Calculated properties

Bi₄Pd₄BaK [P4mm, no. 99] | r2SCAN meta-GGA | magnetization M 0.00 μB per atom
Ba₃CoC₃N₃ [P6₃/m, no. 176] | HSE06 hybrid DFT | calculated min. direct gap 1.75 eV
CdNiO2 [Fd-3m] | r²SCAN+U | maximum local moment m_max 1.70 μB | saturation magnetic polarisation Js 0.00 T | ferromagnetic stabilization energy relative to the lowest competing magnetic order -6 meV per magnetic atom
Tm₂O₂S [P3̄m1, no. 164] | HSE06 hybrid DFT (remark: 4f levels left out) | calculated min. direct gap 4.24 eV
SbAsP₂ [Cm, no. 8] | r²SCAN+rVV10 with independent particles and HSE06's gap | electronic contribution to the relative permittivity at the independent-particle level 17.00 | polarization anisotropy of the absorption onset 0.61 eV | theoretical maximum solar cell efficiency for a film 500 nm thick 18.0 % | linear absorption coefficient at a wavelength of 589 nm 19.08 per μm
TlBa₅Ge₂ [I4/mcm, no. 140] | r2SCAN meta-GGA | maximum local moment m_max 0.45 μB | saturation magnetic polarisation Js 0.03 T | abs(P(EF)) 62 % | ferromagnetic stabilization energy relative to the lowest competing magnetic order 6 meV per magnetic atom
YCa₂O₃ [C2/m, no. 12] | r2SCAN meta-GGA | width of the transparency window above the lowest plasmon 3.14 eV | width of the hyperbolic energy window 0.00 eV | chroma 80 | CIELAB L* 80 | a* (redness/greenness) -5 | CIELAB yellow-blue coordinate b* 79
BaCaC₂O₆ [P2₁/m, no. 11], temperature: 300 | Boltzmann equation in PET-MAD, on a structure that the potential relaxed and DFT didn't | ratio of coherences' conductivity κC to total lattice thermal conductivity at 300 K (Boltzmann equation, machine-learned force field) 34 % | four-phonon scattering fraction for heat-carrying phonons at 300 K (BTE, MLIP) 24 % | κ-weighted median phonon MFP (MLIP, BTE, 300 K) 5.1 nm
RbIBr2 [P21/m] | r²SCAN+rVV10 | ε(0) 9.1
WTa₂CN₂ [Amm2, no. 38] | r2SCAN meta-GGA | magnetization M 0.00 μB per atom
AlGa₂Li [P4/mmm, no. 123] | linear response in PBEsol | λ 0.54
BeCaAs₂ [P4/nmm, no. 129] | r²SCAN+rVV10 | crystallographic density Dx 4.39 g/cc | energy above the convex hull of competing phases 18 meV/atom | E_coh 3.85 eV per atom | electronic DOS g(EF) 0.13 per eV per atom